With r²SCAN with HSE06 band edges, we obtain for Si on Cu's site in Y3CuSiS7 [P63] (in the growth that favours it most) (remark: further charges may be stable) an E_f(q = +3, E_F = E_VBM) of -2.43 eV, an E_f(q = +2, E_F = E_VBM) of -1.49 eV, an E_f(q = +1, E_F = E_VBM) of 0.11 eV and an E_f(q = -1, E_F = E_VBM) of 5.27 eV.

With r2SCAN, we obtain for the (10-10) surface of CuNi3Si2Sr2 [P3m1, #156] (SrNiCu-terminated, with 2 Si beneath) a work function φ of 3.07 eV.

With r2SCAN, we obtain for B6O18ScSr6Y [R-3, #148] a minimum B–O interatomic distance of 1.36 Å, a minimum Sc–O interatomic distance of 2.09 Å, a minimum Y–O interatomic distance of 2.28 Å and a minimum Sr–O interatomic distance of 2.52 Å.

With r²SCAN with HSE06 band edges, we obtain for antisite O on the F sublattice (OF) in Ag2FO3P [C2/c, #15] (growth conditions most conducive to defect formation) (remark: further charges may be stable) an E_f(q = 0, E_F = E_VBM) of 0.52 eV and an E_f(q = -1, E_F = E_VBM) of 1.84 eV.